formula; space group; system; theory; remark; result
F6GaIn; R-3, no. 148; -; DFT-PBEsol; -; lowest optical phonon at the zone centre (negative if imaginary) 119.8 cm⁻¹
BeTe2Zn; Pmc21, no. 26; -; DFT-PBEsol; -; "hole mass (harmonic mean over directions) 0.321 m_e; shear modulus (Hill average) 30.59 GPa; Young's modulus (Hill average) 77.42 GPa; Poisson's ratio (Hill average) 0.266; longitudinal speed of sound in a polycrystal 4.175 km/s; transverse speed of sound in a polycrystal 2.358 km/s"
ilmenite-type lithium metaniobate; -; substitutional Sn impurity at the Li site (SnLi), 1 in 8; r2SCAN+D3(BJ)-ATM; -; substitution energy 4.6 eV
FGeSr; R-3m, no. 166; -; WC; doubtful: it includes the strain energy of another functional's geometry; energy of formation -2.3 eV per atom
C3N; Cmmm, no. 65; neutral vacancy on the N sublattice (VN), 32-atom cell, C-rich; rev-vdW-DF2; doubtful: it includes the strain energy of another functional's geometry; defect formation energy 5.2 eV
AuIn8Y2; Cmmm, no. 65; neutral Au-on-Y antisite defect (AuY), 33-atom cell; SG4; -; density of states within about 0.4 eV of the Fermi level 0.395 states/eV per atom
Ga2Se6Zn3; R3, no. 146; substitutional As impurity at the Se site (AsSe) (site 1 of 4), 1 in 18; DFT-PBEsol; -; substitution energy 1.7 eV
CaIn2; P63/mmc, no. 194; (11-20) surface, 9.7 Å film; DFT-PBEsol; -; work function 4.0 eV
Pt4RuW5; P4/mmm, no. 123; (101) surface, 10.8 Å film; DFT (LDA); doubtful: it includes the strain energy of another functional's geometry; surface energy 3.6 J/m²
InAlAsSb; Pm; neutral Al vacancy (site 3 of 3), 24-atom cell; DFT-r2SCAN; -; "mean outward shift of the defect site's first shell of neighbours -0.204 Å; largest shift of a host atom 0.250 Å"
Ni2Te3V; P21/m, no. 11; neutral vacancy on the Ni sublattice (v_Ni) (8-fold site), 24-atom cell; BEEF-vdW; -; density of states within about 0.4 eV of the Fermi level 0.702 states/eV per atom
Al2CdGa6Pd6; R-3, no. 148; -; MACE-MPA-0 (machine-learned potential); -; "transverse speed of sound in a polycrystal 2.068 km/s; elastic Debye temperature 268.8 K"
β-zinc molybdenum oxide; -; (110) surface, 7.2 Å film; DFT-HSE06; -; electron affinity 4.9 eV
Au2AgIn2Sn; P-4m2; Bi substituting for Sn, 1 in 4; DFT-r2SCAN; -; substitution energy 0.3 eV
AlIrSc2; P4/mmm, no. 123; (110) surface, 7.0 Å film; BEEF-vdW; -; work function 4.2 eV
SrLa4Pt4; I4/m; (100) surface, 19.1 Å film; DFT-HSE06; doubtful: it includes the strain energy of another functional's geometry; surface energy 0.7 J/m²
Sc4Ru3In; P4/mmm; Zr substituting for Sc, 1 in 16; DFT-PBEsol; -; substitution energy -0.1 eV
Ba3Ga2In2O10Sr; P1, no. 1; -; MACE-MPA-0 (machine-learned potential); -; bulk modulus 93 GPa
GaN4Sc3; P-43m, no. 215; -; LDA (VWN); -; calculated band gap 1.9 eV
CKNO; R3m, no. 160; (11-20) surface, 6.2 Å film; DFT-HSE06; -; calculated smallest direct gap 5.364 eV
Br4CsInK2; I4/mmm, no. 139; -; r2SCAN+rVV10; -; energy of formation -1.8 eV per atom
AlNY3; Cmcm, no. 63; neutral vacancy on the Y sublattice (VY) (14-fold site), 30-atom cell, from the pure elements; DFT-r2SCAN; -; defect formation energy 2.8 eV
Ni3V; Pmmn, no. 59; (100) surface, 8.1 Å film; DFT-HSE06; -; work function 4.8 eV
CrIn2O6Sc; R3, no. 146; substitutional Sn impurity at the In site (SnIn) (site 2 of 2), 1 in 8; DFT-r2SCAN; doubtful; net spin moment of the cell 11.07 μB
Be6Hg2Mg3Te12Zn; Cm, no. 8; -; DFT-HSE06; doubtful; mean electron mass 0.35 electron masses
Se6SnSr5; C2/m, no. 12; -; DFT (LDA); doubtful; mean electron mass 0.38 electron masses
AlScZr; I4mm, no. 107; (110) surface, 11.1 Å film; DFT-PBEsol; -; density of states within about 0.2 eV of the Fermi level 1.070 states/eV per atom
CsH5KN; Cm, no. 8; -; DFT-PBEsol; -; static permittivity 7
Zn3Zr; P63/mmc, no. 194; (0001) surface, 8.6 Å film; HISS; -; calculated band gap 0.0 eV
HfN2Zr; Pmmn, no. 59; substitutional Na impurity at the Hf site (NaHf), 1 in 8; HSE12; -; density of states within about 0.4 eV of the Fermi level 0.190 states/eV per atom
β-BiFeO3; Pnma; (100) surface, 5.5 Å film; DFT-HSE06; not the ground state; surface energy 0.5 J/m²
Rh3Ta; P63/mmc, no. 194; (0001) surface, 13.3 Å film; r2SCAN+D3(BJ); -; work function 5.0 eV